First-principles data

Mg2Au2Ga3 in C2/m
functional: DFT-r2SCAN
ΔE_f: -0.3 eV per atom

NiTaTe2 in No. 156
functional: r2SCAN+rVV10
ΔE_f: -0.4 eV per atom

BaCuF8Hg2 in No. 2
functional: r2SCAN+U
ΔE_f: -2.3 eV per atom

Cu12La2Ni5 in No. 166
functional: DFT-r2SCAN
ΔE_f: -0.1 eV per atom

CdH6Na2Os in No. 164
functional: DFT-r2SCAN
ΔE_f: -0.2 eV per atom

IO6PrSr in No. 163
functional: DFT-r2SCAN
ΔE_f: -2.0 eV per atom

Br2F4KSb in No. 84
functional: DFT-r2SCAN
ΔE_f: -2.1 eV per atom

TlBBr3 in P21/c
functional: r2SCAN+rVV10
ΔE_f: -0.7 eV per atom